Simulation summary

With HSE06, we obtain for ZnSiN2 (space group Pmc21) a calculated band gap of 4.19 eV. With r2SCAN+rVV10, we obtain for Ag3VS4 (space group I-42m) a net magnetic moment of 0.00 μB/atom.